First-principles data

Q: What does SevenNet-0 (machine-learned potential) give for Ca3In2Ge4 (space group C2/m)?
A: The E_form is -0.46 eV/atom.

Task: estimate the SCAN result for HfTaSnTe6 (space group P3m1) (remark: doubtful: it includes the strain energy of another functional's geometry).
Answer: E_form -0.36 eV/atom

Task: estimate the r2SCAN result for ordered Cd0.5Zn0.5Te (space group Aem2).
Answer: E_form -0.56 eV/atom

Q: What does PBEsol give for Ba2TiNbO6 (space group P4/mmm)?
A: The E_form is -3.09 eV/atom.

Q: What does r2SCAN+rVV10 give for PtZrTiSe6 (space group Cm)?
A: The E_form is -1.07 eV/atom.

Task: estimate the AM05 result for SrCd3Ga2 (space group P6/mmm).
Answer: E_form -0.25 eV/atom

Task: estimate the HSE06 result for CaGe4O9 (space group C2) (remark: doubtful: it includes the strain energy of another functional's geometry).
Answer: E_form -2.00 eV/atom

Q: What does PBEsol give for La2Li2HfZrPt4 (space group C222)?
A: The E_form is -0.79 eV/atom.

Task: estimate the mBEEF result for Ba2FePtO6 (space group Fm-3m) (remark: doubtful: it includes the strain energy of another functional's geometry).
Answer: E_form -1.93 eV/atom

Q: What does PBEsol give for Rh7Al (space group Fm-3m)?
A: The E_form is -0.27 eV/atom.

Q: What does PBEsol give for Zn6InO8 (space group Fm-3m)?
A: The E_form is -1.16 eV/atom.

Task: estimate the MACE-MPA-0 (machine-learned potential) result for LiYbCd (space group P-6m2).
Answer: E_form -0.22 eV/atom